{"compound": "Th2BeAlSi2", "space_group": "Imm2", "method": "phonons alone in r2SCAN, at 300 K", "electron MFP at room temperature from r²SCAN [nm]": 9.1}
{"compound": "Heusler ScPd2Al", "method": "phonons alone in r2SCAN, at 300 K", "electron MFP at room temperature from r²SCAN [nm]": 5.6}
{"compound": "SrPt2Cd2", "space_group": "I4/mmm", "method": "phonons alone in r2SCAN, at 300 K", "electron MFP at room temperature from r²SCAN [nm]": 14.9}
{"compound": "shandite-type Ni3Sn2S2", "method": "phonons alone in r2SCAN, at 300 K", "electron MFP at room temperature from r²SCAN [nm]": 6.7}
{"compound": "cubic Laves phase SrPd2", "method": "phonons alone in r2SCAN, at 300 K", "electron MFP at room temperature from r²SCAN [nm]": 22.8}
{"compound": "CaAg", "space_group": "Cmcm", "method": "phonons alone in r2SCAN, at 300 K", "electron MFP at room temperature from r²SCAN [nm]": 14.0}
{"compound": "CoNi3Be4", "space_group": "Im-3m", "method": "phonons alone in r2SCAN, at 300 K", "electron MFP at room temperature from r²SCAN [nm]": 43.8}
{"compound": "Y2ON", "space_group": "R-3m", "method": "phonons alone in r2SCAN, at 300 K", "electron MFP at room temperature from r²SCAN [nm]": 8.9}
{"compound": "NiPtZn2", "space_group": "I4/mmm", "method": "phonons alone in r2SCAN, at 300 K", "electron MFP at room temperature from r²SCAN [nm]": 28.6}
{"compound": "MgPdCuBe", "space_group": "P4/nmm", "method": "phonons alone in r2SCAN, at 300 K", "electron MFP at room temperature from r²SCAN [nm]": 12.0}
{"compound": "ScCo2B2", "space_group": "I4/mmm", "method": "phonons alone in r2SCAN, at 300 K", "electron MFP at room temperature from r²SCAN [nm]": 9.1}
{"compound": "ScMgRhPt", "space_group": "P4/nmm", "method": "phonons alone in r2SCAN, at 300 K", "electron MFP at room temperature from r²SCAN [nm]": 24.3}
{"compound": "SrIrAs", "space_group": "P2_13", "method": "phonons alone in r2SCAN, at 300 K", "electron MFP at room temperature from r²SCAN [nm]": 9.6}
{"compound": "V3BeN", "space_group": "Cmcm", "method": "phonons alone in r2SCAN, at 300 K", "electron MFP at room temperature from r²SCAN [nm]": 3.9}
{"compound": "NaCu2Si", "space_group": "R-3m", "method": "phonons alone in r2SCAN, at 300 K", "electron MFP at room temperature from r²SCAN [nm]": 12.0}
{"compound": "Ca2Pd2Cu", "space_group": "Immm", "method": "phonons alone in r2SCAN, at 300 K", "electron MFP at room temperature from r²SCAN [nm]": 22.1}
{"compound": "MgIn2", "space_group": "P-3m1", "method": "phonons alone in r2SCAN, at 300 K", "electron MFP at room temperature from r²SCAN [nm]": 8.8}
{"compound": "Sc3InO", "space_group": "Pm-3m", "method": "phonons alone in r2SCAN, at 300 K", "electron MFP at room temperature from r²SCAN [nm]": 4.7}
{"compound": "LuNiOsSi2", "space_group": "I-4m2", "method": "phonons alone in r2SCAN, at 300 K", "electron MFP at room temperature from r²SCAN [nm]": 9.7}
{"compound": "spinel CuRh2S4", "space_group": "Fd-3m", "method": "phonons alone in r2SCAN, at 300 K", "electron MFP at room temperature from r²SCAN [nm]": 1.4}
{"compound": "CaPd2Au", "space_group": "P4/mmm", "method": "phonons alone in r2SCAN, at 300 K", "electron MFP at room temperature from r²SCAN [nm]": 26.8}
{"compound": "NbVB4", "space_group": "P6/mmm", "method": "phonons alone in r2SCAN, at 300 K", "electron MFP at room temperature from r²SCAN [nm]": 7.3}
{"compound": "PdAu", "space_group": "R-3m", "method": "phonons alone in r2SCAN, at 300 K", "electron MFP at room temperature from r²SCAN [nm]": 35.2}
{"compound": "Ba2PdRhN2", "space_group": "Pmmm", "method": "phonons alone in r2SCAN, at 300 K", "electron MFP at room temperature from r²SCAN [nm]": 21.4}